Computed values

With PET-OMAD-S (machine-learned potential), we obtain for the Pb_Zr defect in ordered Hf₀.₅Zr₀.₅N (R-3m, No. 166) (on 1 of 7 sublattice sites) a substitutional energy of 6.60 eV.
With PET-OMat-S (machine-learned potential), we obtain for Hf substituting for Ti in TiTaC2 (Pmmn) (1 in 8) a substitutional energy of 0.01 eV.
With LDA, we obtain for the Cl_Se defect in ZrSSe (P3m1, No. 156) (on 1 of 9 sublattice sites) (remark: doubtful: it includes the strain energy of another functional's geometry) a substitutional energy of -1.10 eV.
With PET-MAD-S 1.6 (machine-learned potential), we obtain for the Sn_In defect in InSc₂YN₄ (I-4m2, No. 119) (on 1 of 4 sublattice sites) a substitutional energy of 0.38 eV.
Calculations on In substituting for Sn (next to 1 Si and 3 Sn) in Sn2GeSi (R3m) (1 in 14) with PBEsol (remark: doubtful: it includes the strain energy of another functional's geometry) yield a substitutional energy of 0.19 eV.
With r2SCAN, we obtain for the Si_Al defect (site 2 of 4) in Al₂GaN₃ (Cm, No. 8) (on 1 of 8 sublattice sites) (remark: doubtful: it includes the strain energy of another functional's geometry) a substitutional energy of 3.37 eV.
With PBE, we obtain for the Se_Sb defect in GaAlSbBi (R3m, No. 160) (on 1 of 7 sublattice sites) (remark: doubtful) a substitutional energy of -0.51 eV.
With r2SCAN+rVV10, we obtain for the N_O defect (next to 2 Ta and 1 W) in TaWO₄ (P-42₁m, No. 113) (on 1 of 16 sublattice sites) a substitutional energy of 2.96 eV.